DFT results

Q: What does strained cells' levels (r2SCAN, without spin-orbit coupling) give for MgCdTe<sub>2</sub> (P-4m2)?
A: The deformation potential constant for holes is 2.0 eV.

Task: estimate the strained cells' levels (r2SCAN, without spin-orbit coupling) result for Na<sub>2</sub>SiO<sub>3</sub> (sodium metasilicate) (Cmc2<sub>1</sub>).
Answer: deformation potential constant for holes 2.1 eV

Q: What does strained cells' levels (r2SCAN, without spin-orbit coupling) give for Cd<sub>4</sub>ZnSe<sub>5</sub> (R3m)?
A: The deformation potential constant for holes is 2.0 eV.

Q: What does strained cells' levels (r2SCAN, without spin-orbit coupling) give for Pb2P2Se6 (P21/c)?
A: The deformation potential constant for holes is 1.2 eV.

Q: What does strained cells' levels (r2SCAN, without spin-orbit coupling) give for ScNbPd2Sn2 (R3m)?
A: The deformation potential constant for holes is 2.0 eV.

Q: What does strained cells' levels (r2SCAN, without spin-orbit coupling) give for kawazulite (Bi<sub>2</sub>Te<sub>2</sub>Se)?
A: The deformation potential constant for holes is 4.5 eV.

Task: estimate the strained cells' levels (r2SCAN, without spin-orbit coupling) result for BiGaO3 (Pcca).
Answer: deformation potential constant for holes 1.4 eV

Task: estimate the strained cells' levels (r2SCAN, without spin-orbit coupling) result for Zn<sub>2</sub>SnGeP<sub>4</sub> (I-4).
Answer: deformation potential constant for holes 1.9 eV

Q: What does strained cells' levels (r2SCAN, without spin-orbit coupling) give for Ba2Zn2Sb2O (P63/mmc) (temperature: 600, bands: hse06, carriers: holes, doping: 19)?
A: The deformation potential constant for holes is 2.3 eV.

Task: estimate the strained cells' levels (r2SCAN, without spin-orbit coupling) result for Cu<sub>2</sub>InAlSe<sub>3</sub>S (P1).
Answer: deformation potential constant for holes 1.3 eV

Q: What does strained cells' levels (r2SCAN, without spin-orbit coupling) give for Al2TeSe4 (I4/m)?
A: The deformation potential constant for holes is 1.2 eV.

Q: What does strained cells' levels (r2SCAN, without spin-orbit coupling) give for Ga<sub>2</sub>SiSe (I-42d)?
A: The deformation potential constant for holes is 1.5 eV.

Q: What does strained cells' levels (r2SCAN, without spin-orbit coupling) give for GeBr<sub>2</sub>F<sub>2</sub> (C2/c)?
A: The deformation potential constant for holes is 0.8 eV.

Q: What does strained cells' levels (r2SCAN, without spin-orbit coupling) give for Ag2CdSiTe4 (I-42m) (temperature: 900, bands: hse06, carriers: holes, doping: 19)?
A: The deformation potential constant for holes is 2.4 eV.

Q: What does strained cells' levels (r2SCAN, without spin-orbit coupling) give for Li<sub>2</sub>SrGeTe<sub>4</sub> (I-42m)?
A: The deformation potential constant for holes is 0.6 eV.

Task: estimate the strained cells' levels (r2SCAN, without spin-orbit coupling) result for CuHg<sub>2</sub>AlS<sub>4</sub> (I-4).
Answer: deformation potential constant for holes 1.1 eV

Task: estimate the strained cells' levels (r2SCAN, without spin-orbit coupling) result for Ag2MgSiTe4 (I-42m).
Answer: deformation potential constant for holes 1.7 eV

Q: What does strained cells' levels (r2SCAN, without spin-orbit coupling) give for Bi<sub>2</sub>OF<sub>4</sub> (C2/c)?
A: The deformation potential constant for holes is 2.3 eV.

Q: What does strained cells' levels (r2SCAN, without spin-orbit coupling) give for wurtzite ZnTe (P63mc) (temperature: 600, bands: hse06, carriers: holes, doping: 19)?
A: The deformation potential constant for holes is 2.4 eV.

Q: What does strained cells' levels (r2SCAN, without spin-orbit coupling) give for Cd<sub>2</sub>Zn<sub>2</sub>TeSe<sub>3</sub> (C2)?
A: The deformation potential constant for holes is 2.0 eV.

Q: What does strained cells' levels (r2SCAN, without spin-orbit coupling) give for Sc<sub>2</sub>TeS<sub>2</sub> (Immm)?
A: The deformation potential constant for holes is 3.6 eV.

Task: estimate the strained cells' levels (r2SCAN, without spin-orbit coupling) result for Föppl-structure lithium peroxide.
Answer: deformation potential constant for holes 1.3 eV

Task: estimate the strained cells' levels (r2SCAN, without spin-orbit coupling) result for Ba<sub>2</sub>InO<sub>3</sub>I (P4/nmm).
Answer: deformation potential constant for holes 2.5 eV

Task: estimate the strained cells' levels (r2SCAN, without spin-orbit coupling) result for CuGaTeS (I2<sub>1</sub>2<sub>1</sub>2<sub>1</sub>) (temperature: 600, bands: hse06, carriers: holes, doping: 19).
Answer: deformation potential constant for holes 2.2 eV

Q: What does strained cells' levels (r2SCAN, without spin-orbit coupling) give for RuGa2 (Fddd)?
A: The deformation potential constant for holes is 3.5 eV.

Task: estimate the strained cells' levels (r2SCAN, without spin-orbit coupling) result for Mg<sub>2</sub>HgTe<sub>3</sub> (Cc).
Answer: deformation potential constant for holes 1.5 eV

Q: What does strained cells' levels (r2SCAN, without spin-orbit coupling) give for LiSrSb (Pnma)?
A: The deformation potential constant for holes is 1.7 eV.

Q: What does strained cells' levels (r2SCAN, without spin-orbit coupling) give for In4Te3 (Pnnm)?
A: The deformation potential constant for holes is 2.6 eV.

Task: estimate the strained cells' levels (r2SCAN, without spin-orbit coupling) result for K2MgSnTe4 (I-42m).
Answer: deformation potential constant for holes 1.0 eV

Q: What does strained cells' levels (r2SCAN, without spin-orbit coupling) give for YMoB4 (Pbam)?
A: The deformation potential constant for holes is 2.7 eV.

Q: What does strained cells' levels (r2SCAN, without spin-orbit coupling) give for Y2TeSe2 (Immm)?
A: The deformation potential constant for holes is 2.1 eV.

Q: What does strained cells' levels (r2SCAN, without spin-orbit coupling) give for NaCuSe2 (Pnnm) (temperature: 600, bands: hse06, carriers: holes, doping: 19)?
A: The deformation potential constant for holes is 2.5 eV.